r2SCAN meta-GGA predicts that GaCu7Si2 in I4/mmm, No. 139 has a C_abs/V of a small sphere in water (400–700 nm) of 32 μm²/μm³ and a C_abs/V of a small sphere in water (700–1350 nm) of 1.4 μm²/μm³.